According to PBEsol, Cu randomly substituted for Ir in Ir (iridium) [Fm3̄m] (defect-to-lattice-site ratio 5.8:100) has a g(E_F), electronic density of states per atom at the Fermi level of 0.92 states/(eV atom). At the RPBE on rescaled r²SCAN geometries level, a freestanding 1.12-nm-thick (100)-oriented thin film of PdSi (palladium monosilicide) [Pnma] (slab of 16 atomic layers cleaved to leave Si 0.97 Å above the underlying Pd plane on each face) shows a g(E_F), electronic density of states per atom at the Fermi level of 0.378 states/(eV atom). According to PBEsol, the amorphous phase of W₄₅Si₃₀N₂₅ (quenched from the melt) (remark: its elements have begun to separate, so it may depend on the cell's size; a learned potential made the glass) has a total DOS per atom at the Fermi energy of 0.40 states/(eV atom). At the LDA on PBEsol geometries level, randomly placed W atoms on Ni sites in NiSi2 [Fm-3m] (5.8 per 100 lattice sites, or 17% of the Ni sites) shows a g(E_F), electronic density of states per atom at the Fermi level of 0.24 states/(eV atom).